Calculated properties

At the PBE level, tetragonal TaHfC2 (P4/mmm, #123) shows a basal-plane ρλ of 10.26 10⁻¹⁶ Ω m² and a ρ × λ parallel to the c axis of 9.175 10⁻¹⁶ Ω m².